Q: What does PBE0-D3(BJ)//ωB97X-D3(BJ) give for the gas-phase dissociative electron attachment e⁻ + Si(tBu)F3 → Si(tBu)F2 + F⁻ (remark: not checked against measurements)?
A: The thermochemical onset at 0 K is 3.51 eV.

Q: What does CCSD(T)//ωB97X-D3(BJ) give for the gas-phase dissociative ionization e⁻ + RhF5 → RhF4 + F⁺ + 2 e⁻ (remark: not checked against measurements)?
A: The thermochemical onset at 0 K is 18.75 eV.

Q: What does B2GP-PLYP-D3(BJ)//ωB97X-D3(BJ) give for the gas-phase dissociative electron attachment e⁻ + Ru(allyl)Cl(CO)2 → Ru(allyl)(CO)2 + Cl⁻ (remark: not checked against measurements)?
A: The thermochemical onset at 0 K is -0.34 eV.

Task: estimate the r²SCAN-D4//ωB97X-D3(BJ) result for the gas-phase dissociative ionization e⁻ + EtSH → CH2SH⁺ + CH3 + 2 e⁻ (parent molecule: ethanethiol) (remark: not checked against measurements).
Answer: thermochemical onset at 0 K 10.90 eV

Task: estimate the CCSD(T)//ωB97X-D3(BJ) result for the gas-phase ion-pair formation e⁻ + dmbd → CH3CCH2⁺ + CH3CCH2⁻ + e⁻ (parent molecule: 2,3-dimethyl-1,3-butadiene) (remark: not checked against measurements).
Answer: thermochemical onset at 0 K 11.57 eV

Q: What does PBE0-D3(BJ)//ωB97X-D3(BJ) give for the gas-phase dissociative ionization e⁻ + Si(NH2)(NMe2)3 → Si(NH2)(NMe2)2⁺ + NMe2 + 2 e⁻ (remark: not checked against measurements)?
A: The thermochemical onset at 0 K is 9.09 eV.

Task: estimate the r²SCAN-D4//ωB97X-D3(BJ) result for dissociative electron attachment to gas-phase AlH3(C2H4) producing AlH3⁻ and C2H4 (remark: not checked against measurements).
Answer: thermochemical onset at 0 K -0.06 eV

Task: estimate the ωB97M-V//ωB97X-D3(BJ) result for dissociative electron ionisation of isolated CF3CF2CHF2 (products: C2F5, CHF2⁺, 2 e⁻) (parent molecule: 1,1,1,2,2,3,3-heptafluoropropane).
Answer: thermochemical onset at 0 K 12.53 eV

Task: estimate the ωB97M-V//ωB97X-D3(BJ) result for the gas-phase dissociative electron attachment e⁻ + Al(SiMe3)Cl → Al(SiMe3) + Cl⁻ (remark: not checked against measurements).
Answer: thermochemical onset at 0 K 0.39 eV

Q: What does ωB97M-V//ωB97X-D3(BJ) give for the gas-phase dissociative electron attachment e⁻ + SnH2Cl2 → SnH2Cl⁻ + Cl (remark: not checked against measurements)?
A: The thermochemical onset at 0 K is 1.35 eV.

Task: estimate the ωB97M-V//ωB97X-D3(BJ) result for the gas-phase ion-pair formation e⁻ + BCl(OEt) → BCl⁻ + OEt⁺ (rearranged) + e⁻ (remark: not checked against measurements).
Answer: thermochemical onset at 0 K 10.40 eV

Q: What does r²SCAN-D4//ωB97X-D3(BJ) give for dissociative electron ionisation of isolated RuF(OH) (products: RuF, OH⁺, 2 e⁻) (remark: not checked against measurements)?
A: The thermochemical onset at 0 K is 17.27 eV.

Q: What does CCSD(T)//ωB97X-D3(BJ) give for dissociative electron capture by gaseous IrOI to give IrI + O⁻ (remark: not checked against measurements; some of this molecule's thresholds have a large triples correction; a ground state's spin is unsure)?
A: The thermochemical onset at 0 K is 3.66 eV.

Task: estimate the B2GP-PLYP-D3(BJ)//ωB97X-D3(BJ) result for the gas-phase dissociative ionization e⁻ + HCN → CN⁺ + H + 2 e⁻ (parent molecule: hydrogen cyanide) (remark: this method's mean absolute error is over its lab check's limit).
Answer: thermochemical onset at 0 K 19.52 eV

Task: estimate the B2GP-PLYP-D3(BJ)//ωB97X-D3(BJ) result for dissociative electron capture by gaseous SnBr2I to give SnBrI + Br⁻ (remark: not checked against measurements).
Answer: thermochemical onset at 0 K -1.76 eV

Task: estimate the r²SCAN-D4//ωB97X-D3(BJ) result for the polar dissociation of an isolated AsCl2(NCO) molecule to AsCl2⁺ and NCO⁻ by electron impact (remark: not checked against measurements).
Answer: thermochemical onset at 0 K 8.45 eV

Task: estimate the B2GP-PLYP-D3(BJ)//ωB97X-D3(BJ) result for the gas-phase dissociative ionization e⁻ + InMe(OMe)2 → In(OMe)2⁺ + CH3 + 2 e⁻ (remark: not checked against measurements).
Answer: thermochemical onset at 0 K 9.91 eV

Task: estimate the PBE0-D3(BJ)//ωB97X-D3(BJ) result for the gas-phase ion-pair formation e⁻ + HfCl2(OiPr) → HfCl2⁻ + OiPr⁺ (rearranged) + e⁻ (remark: not checked against measurements).
Answer: thermochemical onset at 0 K 9.66 eV

Q: What does r²SCAN-D4//ωB97X-D3(BJ) give for the gas-phase dissociative electron attachment e⁻ + SF3Cl → SF2Cl + F⁻ (remark: not checked against measurements)?
A: The thermochemical onset at 0 K is 0.37 eV.

Q: What does PBE0-D3(BJ)//ωB97X-D3(BJ) give for dissociative electron ionisation of isolated HfCl2(OH)2 (products: HfCl2(OH), OH⁺, 2 e⁻) (remark: not checked against measurements)?
A: The thermochemical onset at 0 K is 18.54 eV.

Task: estimate the r²SCAN-D4//ωB97X-D3(BJ) result for the gas-phase ion-pair formation e⁻ + Ru(C2H4)(CO)2 → Ru(CO)2⁻ + C2H4⁺ + e⁻ (remark: not checked against measurements).
Answer: thermochemical onset at 0 K 10.40 eV

Q: What does B2GP-PLYP-D3(BJ)//ωB97X-D3(BJ) give for the gas-phase ion-pair formation e⁻ + CoMe(CO)2 → CoMe(CO)⁻ + CO⁺ + e⁻ (remark: not checked against measurements)?
A: The thermochemical onset at 0 K is 14.44 eV.

Q: What does r²SCAN-D4//ωB97X-D3(BJ) give for the reaction CoOF(g) + e⁻ → CoO⁻(g) + F(g) (remark: not checked against measurements; a ground state's spin is unsure)?
A: The thermochemical onset at 0 K is 3.63 eV.

Q: What does B2GP-PLYP-D3(BJ)//ωB97X-D3(BJ) give for the gas-phase dissociative electron attachment e⁻ + SeHMe → SeMe + H⁻ (remark: not checked against measurements)?
A: The thermochemical onset at 0 K is 2.56 eV.